Relaxed structures from a DFT study of Ta substituting for Ir at the Σ5 (310)[001] symmetric tilt grain boundary in CsCl-type IrAl

They can include metastable forms and reference structures, such as a clean host or a free molecule. Learned potentials proposed many of the starting structures, and made any amorphous part.

A periodic cell (Al78Ir77Ta), relaxed in r2SCAN with the first 24 atoms held:
156
Lattice="8.9808 0 0 0 9.4666 0 0 0 25.6128" pbc="T T T"
Al 1.497 4.186 0
Al 4.49 4.186 0
Al 7.484 4.186 0
Ir 0 9.082 0
Ir 2.994 9.082 0
Ir 5.987 9.082 0
Al 1.497 1.358 1.299
Al 4.49 1.358 1.299
Al 7.484 1.358 1.299
Ir 0 6.044 1.29
Ir 2.994 6.044 1.29
Ir 5.987 6.044 1.29
Al 1.497 7.976 1.957
Al 4.49 7.976 1.957
Al 7.484 7.976 1.957
Al 1.497 7.976 23.656
Al 4.49 7.976 23.656
Al 7.484 7.976 23.656
Al 1.497 1.358 24.313
Al 4.49 1.358 24.313
Al 7.484 1.358 24.313
Ir 0 6.044 24.323
Ir 2.994 6.044 24.323
Ir 5.987 6.044 24.323
Ir 0.002 3.253 2.093
Ir 2.996 3.254 2.09
Ir 5.989 3.254 2.091
Ir 0.001 0.378 3.074
Ir 2.994 0.381 3.079
Ir 5.988 0.381 3.078
Al 1.496 5.164 3.076
Al 4.492 5.164 3.075
Al 7.486 5.164 3.076
Al 1.497 2.34 3.989
Al 4.492 2.34 3.99
Al 7.487 2.34 3.989
Ir 0.001 7.069 4.042
Ir 2.995 7.07 4.039
Ir 5.989 7.07 4.039
Ir 0.001 4.216 4.991
Ir 2.995 4.215 4.981
Ir 5.989 4.215 4.982
Al 1.497 8.928 4.974
Al 4.492 8.929 4.975
Al 7.487 8.928 4.974
Ir 0.002 1.375 5.893
Ir 2.994 1.375 5.896
Ir 5.991 1.375 5.895
Al 1.502 6.128 5.898
Al 4.493 6.13 5.891
Al 7.482 6.128 5.898
Al 1.495 3.259 6.875
Al 4.493 3.265 6.869
Al 7.49 3.259 6.876
Ir 0.002 8.014 6.887
Ir 2.997 8.013 6.885
Ir 5.989 8.013 6.886
Al 1.496 0.458 7.804
Al 4.494 0.457 7.801
Al 7.49 0.459 7.805
Ir 0.001 5.187 7.79
Ir 3.008 5.178 7.788
Ir 5.98 5.178 7.791
Ir 3.003 2.321 8.74
Ir 5.984 2.321 8.742
Ir 0.002 2.324 8.793
Al 1.5 7.048 8.8
Al 4.494 7.04 8.793
Al 7.484 7.048 8.8
Al 1.521 4.266 9.617
Al 7.466 4.26 9.631
Al 4.493 4.216 9.749
Ir 0.002 8.969 9.694
Ir 3.01 8.993 9.696
Ir 5.978 8.997 9.698
Ir 0.001 6.047 10.731
Ir 3.005 6.146 10.714
Ir 5.982 6.146 10.715
Al 1.55 1.321 10.751
Al 7.443 1.337 10.761
Al 4.492 1.48 10.864
Ir 2.85 3.371 11.483
Ir 6.121 3.37 11.486
Al 1.509 8.032 11.502
Al 7.478 8.033 11.502
Al 4.494 8.068 11.514
Ta 0.031 3.35 11.769
Ir 0.003 0.283 12.698
Ir 3.001 0.372 12.789
Ir 5.983 0.371 12.787
Al 4.493 5.201 12.799
Al 1.585 5.429 12.905
Al 7.403 5.416 12.899
Ir 2.976 3.469 14.115
Ir 6.003 3.471 14.116
Al 1.499 8.153 14.121
Al 4.489 8.163 14.122
Al 7.481 8.153 14.12
Ir 8.971 3.588 14.154
Al 1.452 1.535 14.699
Al 4.491 1.533 14.738
Al 7.525 1.533 14.7
Ir 3.001 6.273 14.935
Ir 5.977 6.274 14.932
Ir 8.979 6.277 14.982
Al 4.489 4.338 15.906
Ir 0 9.146 15.893
Ir 2.99 9.138 15.899
Ir 5.989 9.138 15.899
Al 1.54 4.365 15.959
Al 7.435 4.367 15.964
Al 1.502 7.173 16.832
Al 4.49 7.177 16.831
Al 7.476 7.173 16.832
Ir 0 2.436 16.868
Ir 2.993 2.424 16.861
Ir 5.985 2.424 16.862
Al 1.491 0.56 17.799
Al 4.49 0.556 17.8
Al 7.488 0.56 17.799
Ir -0.001 5.271 17.825
Ir 3.003 5.276 17.829
Ir 5.975 5.277 17.83
Al 1.496 3.343 18.733
Al 4.489 3.341 18.729
Al 7.483 3.343 18.733
Ir 2.993 8.103 18.729
Ir 5.987 8.103 18.729
Ir 8.98 8.101 18.728
Ir 2.992 1.443 19.717
Ir 5.987 1.443 19.717
Ir 8.98 1.44 19.728
Al 1.494 6.192 19.711
Al 4.489 6.197 19.72
Al 7.485 6.192 19.711
Ir 2.993 4.269 20.628
Ir 5.986 4.27 20.628
Ir 8.98 4.269 20.626
Al 1.494 8.987 20.639
Al 4.49 8.989 20.639
Al 7.485 8.987 20.639
Al 1.496 2.382 21.624
Al 4.49 2.381 21.621
Al 7.483 2.382 21.624
Ir -0.001 7.111 21.575
Ir 2.992 7.113 21.574
Ir 5.987 7.113 21.574
Ir 0 0.404 22.541
Ir 2.993 0.407 22.535
Ir 5.986 0.407 22.535
Al 1.496 5.188 22.53
Al 4.49 5.19 22.53
Al 7.484 5.188 22.53
Ir 0 3.266 23.526
Ir 2.995 3.267 23.526
Ir 5.986 3.267 23.526

A periodic cell (Al78Ir77Ta), relaxed in r2SCAN with the first 24 atoms held:
156
Lattice="8.9808 0 0 0 9.4666 0 0 0 25.6128" pbc="T T T"
Al 1.497 4.186 0
Al 4.49 4.186 0
Al 7.484 4.186 0
Ir 0 9.082 0
Ir 2.994 9.082 0
Ir 5.987 9.082 0
Al 1.497 1.358 1.299
Al 4.49 1.358 1.299
Al 7.484 1.358 1.299
Ir 0 6.044 1.29
Ir 2.994 6.044 1.29
Ir 5.987 6.044 1.29
Al 1.497 7.976 1.957
Al 4.49 7.976 1.957
Al 7.484 7.976 1.957
Al 1.497 7.976 23.656
Al 4.49 7.976 23.656
Al 7.484 7.976 23.656
Al 1.497 1.358 24.313
Al 4.49 1.358 24.313
Al 7.484 1.358 24.313
Ir 0 6.044 24.323
Ir 2.994 6.044 24.323
Ir 5.987 6.044 24.323
Ir 0.001 3.262 2.086
Ir 2.994 3.261 2.085
Ir 5.988 3.261 2.085
Ir 0 0.393 3.074
Ir 2.994 0.393 3.075
Ir 5.987 0.392 3.075
Al 1.496 5.18 3.078
Al 4.491 5.179 3.078
Al 7.485 5.18 3.078
Al 1.497 2.361 3.985
Al 4.491 2.361 3.985
Al 7.486 2.361 3.985
Ir 0 7.09 4.041
Ir 2.994 7.09 4.042
Ir 5.987 7.09 4.042
Ir 0 4.245 4.981
Ir 2.994 4.245 4.978
Ir 5.988 4.245 4.979
Al 1.496 8.953 4.976
Al 4.491 8.953 4.977
Al 7.486 8.953 4.976
Ir 0 1.411 5.882
Ir 2.995 1.409 5.886
Ir 5.987 1.409 5.886
Al 1.496 6.16 5.908
Al 4.491 6.158 5.909
Al 7.485 6.16 5.908
Al 1.501 3.314 6.865
Al 4.491 3.318 6.859
Al 7.482 3.314 6.865
Ir 0.001 8.054 6.887
Ir 2.996 8.05 6.888
Ir 5.987 8.05 6.888
Al 1.496 0.504 7.798
Al 4.491 0.503 7.8
Al 7.487 0.504 7.798
Ir 0.001 5.225 7.799
Ir 2.993 5.22 7.801
Ir 5.99 5.22 7.802
Ir 0.001 2.393 8.703
Ir 3.006 2.384 8.724
Ir 5.977 2.383 8.725
Al 1.489 7.104 8.807
Al 4.491 7.082 8.805
Al 7.493 7.104 8.807
Al 1.489 4.302 9.725
Al 4.492 4.295 9.725
Al 7.495 4.302 9.725
Ir 3.009 9.049 9.688
Ir 5.974 9.049 9.688
Ir 0.001 9.076 9.699
Al 1.58 1.486 10.671
Al 7.405 1.486 10.671
Ir 0 6.209 10.727
Ir 2.992 6.206 10.717
Ir 5.991 6.206 10.717
Al 4.492 1.472 10.862
Ir 0.002 3.3 11.473
Ir 2.996 3.415 11.514
Ir 5.987 3.415 11.514
Al 1.477 8.137 11.509
Al 4.492 8.121 11.51
Al 7.506 8.136 11.509
Ir 2.98 0.394 12.806
Ir 6.008 0.394 12.804
Ta 0.002 0.873 12.807
Al 1.427 5.213 12.808
Al 7.558 5.213 12.807
Al 4.493 5.281 12.807
Ir 0.001 3.304 14.141
Ir 2.997 3.42 14.101
Ir 5.987 3.42 14.101
Al 1.477 8.139 14.105
Al 4.492 8.123 14.105
Al 7.506 8.139 14.106
Al 4.492 1.474 14.748
Al 1.58 1.49 14.942
Al 7.404 1.489 14.941
Ir 0 6.213 14.887
Ir 2.991 6.211 14.898
Ir 5.991 6.21 14.897
Al 1.488 4.306 15.89
Al 4.492 4.299 15.89
Al 7.495 4.306 15.89
Ir 0.002 9.08 15.914
Ir 3.009 9.054 15.926
Ir 5.974 9.053 15.926
Al 1.489 7.107 16.807
Al 4.491 7.085 16.809
Al 7.494 7.107 16.807
Ir 0.001 2.396 16.911
Ir 3.006 2.387 16.889
Ir 5.977 2.387 16.889
Al 1.496 0.506 17.816
Al 4.492 0.506 17.814
Al 7.487 0.506 17.816
Ir 0.001 5.228 17.815
Ir 2.993 5.223 17.812
Ir 5.991 5.223 17.812
Al 1.501 3.316 18.748
Al 7.481 3.316 18.748
Ir 0.001 8.056 18.727
Ir 2.995 8.053 18.725
Ir 5.987 8.053 18.726
Al 4.491 3.321 18.755
Ir 0.001 1.412 19.731
Ir 2.995 1.41 19.727
Ir 5.987 1.41 19.727
Al 1.497 6.161 19.706
Al 4.491 6.159 19.704
Al 7.485 6.161 19.706
Ir 0 4.246 20.633
Ir 2.993 4.246 20.634
Ir 5.988 4.247 20.634
Al 1.496 8.954 20.637
Al 4.491 8.954 20.635
Al 7.486 8.954 20.637
Al 1.496 2.362 21.628
Al 4.491 2.362 21.628
Al 7.485 2.362 21.628
Ir 0 7.091 21.572
Ir 2.994 7.09 21.571
Ir 5.987 7.09 21.572
Ir 0 0.393 22.539
Ir 2.994 0.392 22.537
Ir 5.987 0.392 22.537
Al 1.496 5.18 22.535
Al 4.491 5.18 22.535
Al 7.485 5.18 22.535
Ir 0.001 3.261 23.528
Ir 2.994 3.261 23.527
Ir 5.988 3.261 23.527

A periodic cell (Al78Ir77Ta), relaxed in r2SCAN with the first 24 atoms held:
156
Lattice="8.9808 0 0 0 9.4666 0 0 0 25.6128" pbc="T T T"
Al 1.497 4.186 0
Al 4.49 4.186 0
Al 7.484 4.186 0
Ir 0 9.082 0
Ir 2.994 9.082 0
Ir 5.987 9.082 0
Al 1.497 1.358 1.299
Al 4.49 1.358 1.299
Al 7.484 1.358 1.299
Ir 0 6.044 1.29
Ir 2.994 6.044 1.29
Ir 5.987 6.044 1.29
Al 1.497 7.976 1.957
Al 4.49 7.976 1.957
Al 7.484 7.976 1.957
Al 1.497 7.976 23.656
Al 4.49 7.976 23.656
Al 7.484 7.976 23.656
Al 1.497 1.358 24.313
Al 4.49 1.358 24.313
Al 7.484 1.358 24.313
Ir 0 6.044 24.323
Ir 2.994 6.044 24.323
Ir 5.987 6.044 24.323
Ir 0 3.266 2.096
Ir 2.992 3.264 2.088
Ir 5.99 3.264 2.089
Ir 0 0.403 3.085
Ir 2.992 0.402 3.078
Ir 5.989 0.402 3.078
Al 1.496 5.184 3.083
Al 4.491 5.183 3.081
Al 7.485 5.184 3.083
Al 1.497 2.371 3.993
Al 4.491 2.37 3.991
Al 7.486 2.371 3.993
Ir 0 7.099 4.042
Ir 2.989 7.099 4.031
Ir 5.992 7.099 4.031
Ir 0 4.259 5.009
Ir 2.992 4.255 4.985
Ir 5.99 4.255 4.986
Al 1.497 8.969 4.978
Al 4.491 8.967 4.971
Al 7.485 8.969 4.979
Ir 0 1.434 5.914
Ir 2.988 1.428 5.892
Ir 5.994 1.428 5.892
Al 1.493 6.172 5.912
Al 4.491 6.181 5.885
Al 7.489 6.172 5.912
Al 1.496 3.329 6.896
Al 4.491 3.32 6.878
Al 7.486 3.33 6.897
Ir 0 8.076 6.886
Ir 2.99 8.063 6.865
Ir 5.992 8.063 6.865
Al 1.483 0.528 7.819
Al 4.491 0.523 7.765
Al 7.498 0.528 7.819
Ir 3.012 5.248 7.784
Ir 5.969 5.248 7.784
Ir 0.001 5.264 7.847
Ir 3.004 2.39 8.745
Ir 5.978 2.39 8.745
Ir 0 2.405 8.802
Al 1.504 7.139 8.809
Al 4.49 7.121 8.806
Al 7.478 7.137 8.812
Ir 3.019 9.103 9.644
Ir 5.963 9.102 9.645
Al 1.59 4.299 9.651
Al 4.489 4.345 9.732
Al 7.39 4.301 9.651
Ir 0.001 9.066 9.743
Ir 2.979 6.269 10.723
Ir 5.997 6.264 10.721
Al 1.491 1.513 10.873
Al 4.49 1.482 10.874
Al 7.489 1.511 10.873
Ta 0.005 6.135 10.975
Ir 3.001 3.419 11.508
Ir 5.979 3.419 11.508
Ir 8.979 3.647 11.496
Al 4.492 8.197 11.506
Al 1.649 8.291 11.523
Al 7.336 8.284 11.523
Al 4.492 5.274 12.816
Ir 0.003 0.402 12.882
Ir 5.98 0.469 12.947
Ir 3.007 0.47 12.95
Al 1.683 5.219 12.98
Al 7.299 5.222 12.977
Ir 0.001 3.357 14.087
Ir 3.018 3.367 14.139
Ir 5.966 3.368 14.139
Al 1.515 8.065 14.088
Al 4.493 8.097 14.111
Al 7.471 8.065 14.088
Al 1.493 1.461 14.817
Al 7.491 1.46 14.817
Al 4.493 1.451 14.87
Ir 0.002 6.159 14.87
Ir 3.016 6.186 14.956
Ir 5.968 6.186 14.955
Al 1.502 4.256 15.89
Al 4.492 4.262 15.929
Al 7.483 4.256 15.89
Ir 0.002 9.024 15.892
Ir 2.992 9.031 15.928
Ir 5.993 9.031 15.927
Al 1.491 7.08 16.814
Al 7.492 7.08 16.814
Ir 0.001 2.352 16.867
Ir 2.993 2.351 16.89
Ir 5.992 2.351 16.89
Al 4.492 7.095 16.853
Al 1.494 0.482 17.804
Al 4.492 0.484 17.815
Al 7.49 0.482 17.804
Ir 0.002 5.203 17.789
Ir 2.991 5.202 17.821
Ir 5.993 5.202 17.822
Al 1.497 3.293 18.74
Al 4.492 3.292 18.747
Al 7.486 3.293 18.74
Ir 0.001 8.036 18.721
Ir 2.991 8.039 18.732
Ir 5.992 8.039 18.732
Ir 0.001 1.396 19.717
Ir 2.992 1.394 19.725
Ir 5.99 1.394 19.725
Al 1.496 6.143 19.705
Al 4.491 6.143 19.71
Al 7.486 6.143 19.705
Ir 0.001 4.235 20.62
Ir 2.993 4.232 20.632
Ir 5.989 4.232 20.632
Al 1.496 8.944 20.639
Al 4.491 8.944 20.64
Al 7.486 8.944 20.639
Al 1.498 2.353 21.623
Al 4.491 2.351 21.624
Al 7.484 2.353 21.624
Ir 0 7.081 21.568
Ir 2.993 7.081 21.57
Ir 5.989 7.081 21.57
Ir 0 0.389 22.533
Ir 2.993 0.387 22.536
Ir 5.988 0.387 22.537
Al 1.497 5.173 22.535
Al 4.491 5.174 22.535
Al 7.484 5.173 22.535
Ir 0.001 3.258 23.522
Ir 2.995 3.257 23.523
Ir 5.988 3.258 23.524

A periodic cell (Al78Ir77Ta), relaxed in r2SCAN with the first 24 atoms held:
156
Lattice="8.9808 0 0 0 9.4666 0 0 0 25.6128" pbc="T T T"
Al 1.497 4.186 0
Al 4.49 4.186 0
Al 7.484 4.186 0
Ir 0 9.082 0
Ir 2.994 9.082 0
Ir 5.987 9.082 0
Al 1.497 1.358 1.299
Al 4.49 1.358 1.299
Al 7.484 1.358 1.299
Ir 0 6.044 1.29
Ir 2.994 6.044 1.29
Ir 5.987 6.044 1.29
Al 1.497 7.976 1.957
Al 4.49 7.976 1.957
Al 7.484 7.976 1.957
Al 1.497 7.976 23.656
Al 4.49 7.976 23.656
Al 7.484 7.976 23.656
Al 1.497 1.358 24.313
Al 4.49 1.358 24.313
Al 7.484 1.358 24.313
Ir 0 6.044 24.323
Ir 2.994 6.044 24.323
Ir 5.987 6.044 24.323
Ir 0.001 3.265 2.089
Ir 2.992 3.265 2.084
Ir 5.99 3.265 2.084
Ir 0 0.401 3.083
Ir 2.992 0.4 3.075
Ir 5.989 0.4 3.074
Al 1.496 5.183 3.085
Al 4.49 5.182 3.084
Al 7.485 5.183 3.085
Al 1.494 2.373 3.99
Al 4.491 2.382 3.974
Al 7.488 2.374 3.99
Ir 0 7.1 4.036
Ir 2.994 7.095 4.035
Ir 5.987 7.095 4.035
Ir 0 4.256 4.997
Ir 2.991 4.252 4.992
Ir 5.991 4.252 4.992
Al 1.494 8.959 4.977
Al 4.49 8.963 4.964
Al 7.487 8.959 4.977
Ir 0 1.437 5.897
Ir 3.008 1.433 5.877
Ir 5.974 1.433 5.876
Al 4.49 6.15 5.899
Al 1.49 6.176 5.908
Al 7.491 6.176 5.908
Al 1.488 3.325 6.911
Al 4.491 3.324 6.903
Al 7.494 3.325 6.911
Ir 3.016 8.048 6.864
Ir 5.966 8.048 6.864
Ir 0 8.075 6.9
Al 1.602 0.505 7.713
Al 7.38 0.505 7.713
Al 4.491 0.52 7.826
Ir 0.001 5.245 7.809
Ir 2.989 5.243 7.81
Ir 5.993 5.243 7.81
Ir 0.001 2.281 8.815
Ir 2.997 2.401 8.771
Ir 5.985 2.401 8.771
Al 1.505 7.139 8.803
Al 4.491 7.139 8.814
Al 7.476 7.139 8.803
Al 1.488 4.324 9.724
Al 4.491 4.335 9.7
Al 7.494 4.324 9.724
Ir 2.99 9.083 9.698
Ir 5.991 9.083 9.699
Ta 0.001 9.356 9.704
Ir 3 6.25 10.725
Ir -0.001 6.274 10.705
Ir 5.98 6.251 10.726
Al 4.492 1.49 10.887
Al 1.641 1.527 11.085
Al 7.343 1.527 11.085
Ir 0.001 3.445 11.509
Ir 3.024 3.495 11.524
Ir 5.959 3.496 11.524
Al 1.544 8.155 11.545
Al 4.49 8.183 11.513
Al 7.44 8.156 11.544
Al 1.491 5.276 12.808
Al 4.492 5.312 12.837
Al 7.494 5.276 12.808
Ir 0.003 0.381 12.874
Ir 3.022 0.402 12.967
Ir 5.965 0.401 12.967
Ir 0.001 3.393 14.109
Ir 2.997 3.412 14.117
Ir 5.987 3.411 14.117
Al 1.502 8.095 14.139
Al 4.492 8.075 14.139
Al 7.481 8.095 14.138
Al 1.504 1.486 14.821
Al 4.492 1.497 14.845
Al 7.481 1.485 14.821
Ir 0.001 6.186 14.902
Ir 2.994 6.186 14.926
Ir 5.988 6.186 14.925
Al 1.496 4.276 15.902
Al 4.492 4.275 15.909
Al 7.487 4.276 15.902
Ir 0.001 9.06 15.916
Ir 2.997 9.05 15.934
Ir 5.987 9.05 15.934
Al 1.495 7.091 16.821
Al 4.492 7.089 16.827
Al 7.488 7.091 16.821
Ir 0.001 2.37 16.88
Ir 2.993 2.367 16.886
Ir 5.991 2.367 16.886
Al 1.497 0.497 17.814
Al 4.492 0.497 17.818
Al 7.486 0.497 17.814
Ir 0.001 5.213 17.813
Ir 2.993 5.211 17.818
Ir 5.99 5.211 17.818
Al 1.497 3.303 18.745
Al 4.491 3.303 18.745
Al 7.486 3.303 18.745
Ir 0.001 8.048 18.723
Ir 2.993 8.046 18.729
Ir 5.989 8.046 18.729
Ir 0.001 1.403 19.724
Ir 2.994 1.403 19.727
Ir 5.988 1.403 19.727
Al 1.497 6.151 19.708
Al 4.491 6.151 19.708
Al 7.485 6.151 19.708
Ir 0 4.239 20.631
Ir 2.994 4.239 20.632
Ir 5.987 4.238 20.632
Al 1.497 8.95 20.639
Al 4.491 8.949 20.639
Al 7.484 8.95 20.639
Al 1.497 2.357 21.626
Al 4.491 2.357 21.626
Al 7.485 2.357 21.626
Ir 0 7.086 21.57
Ir 2.994 7.085 21.571
Ir 5.987 7.085 21.571
Ir 0 0.391 22.536
Ir 2.994 0.39 22.537
Ir 5.987 0.39 22.538
Al 1.497 5.176 22.535
Al 4.491 5.176 22.535
Al 7.484 5.176 22.535
Ir 0.001 3.259 23.526
Ir 2.994 3.259 23.526
Ir 5.988 3.259 23.526

A slab (Al78Ir77Ta), relaxed in r2SCAN with the first 24 atoms held:
156
Lattice="8.9808 0 0 0 9.4666 0 0 0 38.58" pbc="T T F"
Al 1.499 7.913 16.852
Al 4.492 7.913 16.852
Al 7.486 7.913 16.852
Al 1.499 1.309 17.515
Al 4.492 1.309 17.515
Al 7.486 1.309 17.515
Ir 0.002 5.98 17.542
Ir 2.995 5.98 17.542
Ir 5.989 5.98 17.542
Al 1.499 4.112 18.808
Al 4.492 4.112 18.808
Al 7.486 4.112 18.808
Ir 0.002 9.014 18.815
Ir 2.995 9.014 18.815
Ir 5.989 9.014 18.815
Al 1.499 1.297 20.113
Al 4.492 1.297 20.113
Al 7.486 1.297 20.113
Ir 0.002 5.979 20.097
Ir 2.995 5.979 20.097
Ir 5.989 5.979 20.097
Al 1.499 7.908 20.777
Al 4.492 7.908 20.777
Al 7.486 7.908 20.777
Al 1.524 4.916 6.325
Al 7.463 4.915 6.325
Al 4.494 5.069 6.522
Ir 0.004 3.233 7.337
Ir 3.013 3.22 7.339
Ir 5.977 3.22 7.341
Ta 0.001 6.603 7.943
Al 1.489 1.277 8.034
Al 4.494 1.258 8.012
Al 7.499 1.276 8.034
Ir 6.169 6.12 8.15
Ir 2.818 6.118 8.151
Al 1.485 4.222 9.09
Al 7.502 4.222 9.09
Al 4.494 4.258 9.094
Ir 0.004 8.88 9.077
Ir 2.984 8.985 9.102
Ir 6.003 8.985 9.103
Al 4.493 7.084 9.877
Ir 0.004 2.313 10.101
Ir 2.998 2.322 10.089
Ir 5.991 2.322 10.09
Al 1.566 7.111 10.11
Al 7.421 7.111 10.111
Al 1.515 0.416 10.939
Al 4.493 0.402 10.921
Al 7.472 0.416 10.939
Ir 0.002 5.214 10.95
Ir 3.013 5.176 11.003
Ir 5.972 5.176 11.004
Al 4.493 3.245 11.927
Al 1.499 3.265 11.918
Al 7.488 3.265 11.919
Ir 0.003 8.018 11.97
Ir 3.016 7.99 11.98
Ir 5.969 7.99 11.98
Ir 2.999 1.346 12.909
Ir 5.987 1.346 12.909
Ir 0.003 1.354 12.906
Al 1.5 6.107 12.899
Al 4.493 6.099 12.904
Al 7.486 6.107 12.899
Ir 0.003 4.202 13.804
Ir 2.995 4.193 13.82
Ir 5.991 4.193 13.82
Al 1.504 8.911 13.838
Al 7.481 8.911 13.838
Al 4.493 8.914 13.854
Al 1.498 2.302 14.796
Al 4.493 2.303 14.802
Al 7.487 2.302 14.796
Ir 0.002 7.038 14.786
Ir 2.996 7.035 14.796
Ir 5.989 7.034 14.796
Ir 0.002 0.34 15.742
Ir 2.995 0.341 15.747
Ir 5.99 0.341 15.747
Al 1.498 5.126 15.73
Al 4.493 5.124 15.732
Al 7.487 5.126 15.73
Ir 0.003 3.211 16.704
Ir 2.995 3.209 16.71
Ir 5.991 3.209 16.71
Ir 0.002 3.203 20.901
Ir 2.996 3.203 20.903
Ir 5.988 3.203 20.903
Ir 0.002 0.331 21.889
Ir 2.995 0.331 21.889
Ir 5.989 0.331 21.889
Al 1.498 5.12 21.895
Al 4.492 5.121 21.896
Al 7.486 5.12 21.895
Al 1.499 2.296 22.81
Al 4.492 2.296 22.81
Al 7.486 2.296 22.81
Ir 0.002 7.029 22.853
Ir 2.996 7.03 22.852
Ir 5.989 7.03 22.852
Ir 0.002 4.183 23.788
Ir 2.995 4.183 23.788
Ir 5.989 4.183 23.788
Al 1.499 8.89 23.807
Al 4.492 8.89 23.807
Al 7.486 8.89 23.807
Ir 0.002 1.346 24.708
Ir 2.996 1.346 24.708
Ir 5.989 1.346 24.708
Al 1.499 6.098 24.734
Al 4.493 6.098 24.734
Al 7.486 6.098 24.734
Al 1.499 3.261 25.682
Al 4.493 3.261 25.682
Al 7.486 3.261 25.682
Ir 0.002 7.982 25.702
Ir 2.996 7.982 25.702
Ir 5.989 7.982 25.702
Al 1.499 0.422 26.65
Al 4.493 0.422 26.65
Al 7.486 0.422 26.65
Ir 0.002 5.151 26.604
Ir 2.996 5.151 26.604
Ir 5.989 5.151 26.604
Ir 0.003 2.34 27.536
Ir 2.996 2.34 27.536
Ir 5.99 2.34 27.536
Al 1.499 7.039 27.66
Al 4.493 7.039 27.66
Al 7.486 7.039 27.66
Ir 0.003 8.966 28.493
Ir 2.996 8.966 28.493
Ir 5.99 8.966 28.493
Al 1.499 4.286 28.591
Al 4.493 4.286 28.591
Al 7.486 4.286 28.591
Al 1.5 1.416 29.47
Al 4.493 1.416 29.47
Al 7.487 1.416 29.47
Ir 0.002 6.163 29.473
Ir 2.995 6.163 29.474
Ir 5.989 6.163 29.474
Ir 0.003 3.306 30.367
Ir 2.996 3.306 30.367
Ir 5.99 3.306 30.367
Al 1.5 7.923 30.558
Al 4.493 7.923 30.558
Al 7.487 7.923 30.558
Ir 0.004 0.408 31.242
Ir 2.997 0.408 31.242
Ir 5.991 0.408 31.242
Al 1.5 2.236 32.082
Al 4.494 2.236 32.082
Al 7.487 2.236 32.082
